Simulation summary

Q: What does r2SCAN give for AlN (wurtzite) ((0001)-oriented film, 0% biaxial strain) (remark: not checked against measurements)?
A: The cell length a is 3.107 Å and the lattice constant c is 4.978 Å.

Q: What does r²SCAN-D4/SMD//B3LYP-D4 with no outer waters and a literature proton hydration energy give for the aqueous equilibrium [NbOF2(OH)(H2O)2] ⇌ [NbOF2(OH)2(H2O)]⁻ + H⁺ (remark: the same calculation in ωB97M-V/SMD missed its lab check; the method's mean absolute error on like measurements is 4.0 log units)?
A: The acidity constant pK_a at 25 °C is 4.2.

Q: What does r2SCAN give for an unsupported (100) film with a thickness of 1.07 nm, made of copper [Fm-3m, No. 225] (6 layers of atoms, upper face decorated with ordered fluorine adatoms at an areal density of 7.8 nm⁻²)?
A: The adsorption height of F relative to the highest film atom is 1.40 Å and the minimum distance between adsorbed F and its nearest Cu neighbor is 1.94 Å.

Task: estimate the PBE0-D3(BJ)//ωB97X-D3(BJ) result for the gas-phase reaction MoO2Br2 + SiH(NH2)3 → MoH(O)2Br + SiBr(NH2)3 (second reactant: a molecular model of a hydride on nitride; surface modeled: silicon nitride) (remark: not checked against measurements).
Answer: ΔH_r(T = 298 K) 25.8 kJ mol⁻¹

Q: What does rev-vdW-DF2 give for Al(CH2CHCH2)(C2H5)* → Al(C2H5)* + CH2CHCH2* on Al/Ni-terminated NiAl(110) (remark: this method puts whole depositions too far uphill)?
A: The surface reaction energy ΔE, each adsorbate in its own cell is 0.04 eV.

Q: What does PBE0-D3(BJ)//ωB97X-D3(BJ) give for the vapor-phase conversion of GeCl4 and SiCl3 into GeCl3 and SiCl4 by an abstraction mechanism?
A: The ΔH_r(T = 298 K) is -70.9 kJ mol⁻¹.

Task: estimate the ωB97M-V//ωB97X-D3(BJ) result for gaseous Al(SiH3)3 (name: tris(silyl)aluminium).
Answer: contribution of aluminum 3p atomic orbitals to the molecular orbital holding the excess electron in the relaxed anion 63 %, contribution of hydrogen 1s atomic orbitals to the molecular orbital holding the excess electron in the relaxed anion 11 %, contribution of aluminum 3s atomic orbitals to the molecular orbital holding the excess electron in the relaxed anion 10 %, contribution of silicon 3p atomic orbitals to the molecular orbital holding the excess electron in the relaxed anion 6 %, fraction of the relaxed anion's excess-electron orbital outside the occupied free-atom shells 9 % and RMS radius of the excess-electron orbital in the relaxed anion 2.2 Å

Q: What does r²SCAN+rVV10 on r²SCAN geometries give for one impact of a neutral 5 eV H atom on adsorbate-free buckled-dimer Si(100)-p(2×2) surface (incident along the normal, on a line that passes 1.79 Å from Si at the top and 0.84 Å from Si 1.4 Å below the top, slab at 0 K, at the moment of the greatest force on the projectile) (remark: not checked against measurements; one trajectory, not a mean)?
A: The potential energy U, with U = 0 for the slab at rest and the projectile infinitely far away is 4.47 eV.

Task: estimate the r²SCAN+rVV10 result for the etch step *Ru + *Br → RuBr(g) (the Ru is an adatom, and takes Br from the terrace) on Ru(0001) with a terrace Br density of 1.0 per nm² (in-plane supercell area: 1.01 nm2) (remark: not checked against measurements).
Answer: ΔE_rxn with the product adsorbed in its lowest-energy form found 0.25 eV

Task: estimate the r²SCAN-D4//ωB97X-D3(BJ) result for the gas-phase dissociative electron attachment e⁻ + nOctSH → CH3CH2CH2CH2CH2CH2CH2CH2S + H⁻ (parent molecule: 1-octanethiol) (remark: not checked against measurements).
Answer: thermochemical reaction threshold ΔE(0 K) 2.86 eV

Q: What does PBE0-D3(BJ)//ωB97X-D3(BJ) give for the gas-phase dissociation SiI(NMe2)3 → SiI(NMe2)2 + NMe2 (remark: not checked against measurements)?
A: The BDE(0 K) is 3.87 eV.

Q: What does HSE06 on r²SCAN geometries give for an O atom (bonded to 2 In, 1 Ga and 1 Zn; 2.68 Å from the defect) at interstitial H (charge -1; as H on metal; nearest metals Ga at 1.8 Å, In at 2.1 Å, Zn at 2.6 Å, Zn at 2.7 Å and In at 3.0 Å) in amorphous In-Ga-Zn-O (In:Ga:Zn = 2:1:1) (remark: such values missed their lab check; a learned potential made the glass; usually not the lowest form at this charge)?
A: The ¹⁷O quadrupolar coupling constant C_Q is 3.65 MHz.

Task: estimate the r²SCAN+rVV10 result for β-Si3N4(0001) with 6.0 NH2 and 6.0 NH per nm², after replacing 4.0 NH2 per nm² by Br (1.50 nm² cell) (remark: from a provisional projection).
Answer: average ICOHP of the Br-Si bonds for added Br coordinated to 1 Si -6.34 eV and average Br–Si ICOBI of added Br atoms coordinated to 1 Si 0.83

Q: What does scalar-relativistic CCSD(T) give for the isolated neutral Kr–Ba diatomic system (energies in the center-of-mass system, collision at zero impact parameter, lowest state found) (remark: not checked against measurements)?
A: The distance of closest approach at 1 eV is 2.739 Å, the distance of closest approach at 3 eV is 2.390 Å, the distance of closest approach at 10 eV is 2.011 Å, the distance of closest approach at 30 eV is 1.661 Å, the distance of closest approach at 100 eV is 1.286 Å and the distance of closest approach at 300 eV is 0.968 Å.

Q: What does r2SCAN give for an O atom (bonded to 4 Zn; 2.97 Å from the defect) at interstitial H (charge +1; as a hydroxyl; nearest metals Zn at 2.4 Å, Zn at 2.5 Å, Zn at 2.5 Å, Zn at 2.6 Å and Ga at 2.8 Å) in amorphous In-Ga-Zn-O (In:Ga:Zn = 1:3:6) (remark: not checked against measurements; a learned potential made the glass; without the cell's charged background, about 0.2 eV higher per unit of positive charge; with the core hole its sign may differ)?
A: The initial-state O 1s binding energy relative to the average for oxygen in the defect-free film is 0.05 eV and the defect-induced initial-state shift in the O 1s binding energy of the same atom is 0.23 eV.

Q: What does HSE06 on r²SCAN+rVV10 geometries give for a rutile cell of 8 TiO2 formula units in which 2 Sc and 1 Mo occupy Ti sites (stress-free orthorhombic cell (Imm2), most stable ordering examined) (remark: not checked against measurements)?
A: The theoretical bandgap energy is 3.39 eV.

Q: What does PBE0-D3(BJ)//ωB97X-D3(BJ) give for the gas-phase dissociative electron attachment e⁻ + W(vinyl)F5 → WF5⁻ + C2H3 (remark: not checked against measurements)?
A: The thermochemical reaction threshold ΔE(0 K) is 0.14 eV.

Q: What does ωB97M-V with measured sublimation enthalpies and rev-vdW-DF2's formation energy of the solid give for the overall reaction W(CO)6(g) + 2 SiH3N(CH3)2(g) = WSi2(s) + 2 HN(CH3)2(g) + 6 CO(g) + 2 H2(g) (remark: this method missed its lab check)?
A: The ΔH_rxn(298 K) is 1.67 eV.

Q: What does r²SCAN-D4//ωB97X-D3(BJ) give for gaseous MoCpMe⁺ (quartet, cation of: (cyclopentadienyl)(methyl)molybdenum)?
A: The electronic spin-state splitting E_doublet − E_quartet is 0.38 eV.

Task: estimate the r²SCAN with HSE06 band edges result for the arsenic interstitial in fluorite cerium dioxide (optimal growth conditions for doping, As at 0 eV on a chemical-potential scale where the pure element is 0) (remark: a lower state may be missing; not checked against measurements).
Answer: defect formation energy at the valence band maximum (q = +3) -3.05 eV and E_form (E_F at midgap) 2.39 eV

Task: estimate the HSE06 result for platinum-electrode stack, Pt(111)/a-ZrO2/Pt(111), with one oxygen vacancy (within the amorphous ZrO2 layer, d = 7.7 Å from the electrode's outermost plane, interface 1, 4 Zr neighbours, 9.9×10¹³ cm^-2) (remark: one site in one model; the defect moves or rebonds away from this site; includes another atom's leaving its site; includes a wider rearrangement of the stack; a lone defect's would differ; run without spin; not checked against measurements).
Answer: formation energy at the metal gate Fermi level, chemical potential from O2 molecules 1.81 eV, ΔE_scav for O from this site to an interstitial position in the bulk-like part of the electrode (< 0 favourable) 2.70 eV and segregation energy of this site's O to the nearer interface (negative = segregation favored) 0.42 eV

Task: estimate the HSE06 on r²SCAN+rVV10 geometries result for wurtzite GaN alloyed with Zn and Zr at 12.5% and 12.5% of the cation sites, respectively (cell relaxed to zero stress, single Ga36Zn6Zr6N48 SQS, all units switched together via the layered hexagonal phase) (remark: not checked against measurements).
Answer: ferroelectric switching barrier 310.8 meV per formula unit

Q: What does rev-vdW-DF2 give for Al(CH2CHCH2)(C2H5)2 on the mixed aluminum/rhodium-terminated RhAl (110) surface?
A: The zero-point energy change on adsorption (ΔZPE) is 0 eV, the sum of net atomic Bader charges over the adsorbate is 0.07 e, the work function change upon adsorption at one adsorbate per 1.01 nm² is -0.73 eV and the top harmonic vibrational frequency of the adsorbed species is 3079 1/cm.

Q: What does r2SCAN give for an O atom (bonded to 4 In; 3.11 Å from the defect) at an O vacancy holding one H (charge +1; as H on metal; the missing O was bonded to 4 In; nearest metals In at 2.0 Å, In at 2.2 Å, In at 2.8 Å, In at 3.0 Å and In at 3.6 Å) in amorphous In-Zn-O with In:Zn = 5:1 (remark: not checked against measurements; a learned potential made the glass; without the cell's charged background, about 0.2 eV higher per unit of positive charge; with the core hole its sign may differ)?
A: The initial-state O 1s binding energy relative to the average for oxygen in the defect-free film is -0.23 eV and the defect-induced initial-state shift in the O 1s binding energy of the same atom is -0.10 eV.

Task: estimate the HSE06 on r²SCAN geometries result for a Ga atom (bonded to 4 O at 1.84 to 1.95 Å) in amorphous In-Ga-Zn-O (In:Ga:Zn = 1:3:2) (defect-free quenched configuration #3) (remark: such values missed their lab check; a learned potential made the glass).
Answer: C_Q(⁷¹Ga) 19.3 MHz

Task: estimate the transition-state theory on rev-vdW-DF2//r²SCAN+rVV10 result for the reaction O-H* + HfCl4 → O-HfCl3* + HCl at a full inhibitor layer of bis(dimethylamino)dimethylsilane (bound by SiMe2(NMe2)2 + H* → SiC4H12N* + C2H7N; 0.7 per nm²) on methylated amorphous SiO2 with 2.8 Si-CH3/nm² and 1.4 OH/nm² (model of SiOCH) (1.45 nm² slab cell, gas phase at 10 Pa) (remark: not checked against measurements; one patch of a glass that a learned potential made; the slab may have a lower form; with estimated vibrations).
Answer: k_B T² d ln k/dT for the reaction from the adsorbed state at 250 °C 0.57 eV, lg(k/s⁻¹) for the reaction starting from the adsorbed state, 250 °C 7.1, log10 k_r (reverse reaction, k_r in s⁻¹) at 250 °C 9.4, E_A (Arrhenius) for volatile product desorption at 250 °C 0.22 eV, lg(k_des/s⁻¹) for gaseous product desorption, T = 250 °C 11.8 and log10 of the reaction probability at 250 °C -6.4

Task: estimate the optB86b-vdW on r²SCAN geometries result for Ta dissolved in dititanium nitride [P4_2/mnm, No. 136] (element-rich limits at μ_i = μ_i(pure element) or where a vacancy formation energy reaches zero, other compounds neglected) (remark: the same calculation in r2SCAN missed its lab check).
Answer: equilibrium activation energy for diffusion by the Ti vacancy mechanism, relative to its most stable site (Ti-rich limit) 6.74 eV and equilibrium activation energy Q for diffusion via Ti vacancies in the N-rich limit, measured from its lowest-energy site 4.57 eV

Task: estimate the r2SCAN result for substitutional Zn solute on the Zr site at the (0001) deformation fault (I2) in zirconium [P6_3/mmc, No. 194] (remark: this method missed its lab check).
Answer: Δγ per 1% of sites (dilute random solution estimate) -10.0 mJ/m²

Task: estimate the RPBE on r²SCAN geometries result for one impact of a neutral 4 eV Xe atom on bare Pt(111) (incident at 45° from the normal, on a line that passes 0.88 Å from Pt at the top and 1.29 Å from Pt at the top, slab at 0 K, at the moment of the greatest force on the projectile) (remark: not checked against measurements; one trajectory, not a mean).
Answer: potential energy U, with U = 0 for the slab at rest and the projectile infinitely far away 2.68 eV

Task: estimate the ωB97X-D3(BJ) result for gaseous Ti(CF3)Cl3⁻ (doublet, anion of: trichloro(trifluoromethyl)titanium).
Answer: lowest Hirshfeld spin population on a single Cl atom 0.01 and highest chlorine atomic spin population (Hirshfeld) 0.03

Task: estimate the transition-state theory on optB88-vdW//r²SCAN+rVV10 result for the reaction WCl5 → WCl4* + Cl* at a full inhibitor layer of butanethiol (bound by BuSH → C4H9S* + ½ H2; 5.6 per nm²) on bare TiN(100) (1.78 nm² cell, gas at 10 Pa) (remark: not checked against measurements; from a constrained structure, not a true saddle; other bonds change too; the inhibitors move aside, over an unknown barrier; the product can fall back, so it assumes a further step that takes 1 s; the reference layer relaxed to a lower form; the top may be a constrained point on the way into the layer; with estimated vibrations).
Answer: log10 of the site-normalized net reaction rate in s⁻¹ at 250 °C, with competing channels neglected -24.8, log10 of the site-normalized net reaction rate in s⁻¹ at 400 °C, with competing channels neglected -22.6 and log10 of the site-normalized net reaction rate in s⁻¹ at 550 °C, with competing channels neglected -21.2

Task: estimate the r2SCAN result for Nb- and N-doped o-Hf0.5Zr0.5O2 (Pca2₁), Nb on 12.5% of cation sites and N on 6.25% of anion sites (mechanically free, single Hf14Zr14Nb4O60N4 SQS, monodomain, long axis as 1, polarization as 3, sign of P taken from the fluorite reference) (remark: not checked against measurements).
Answer: e33 -1.29 C/m2, e31 -2.44 C/m2, e32 -1.90 C/m2, e15 -0.45 C/m2 and e24 0.78 C/m2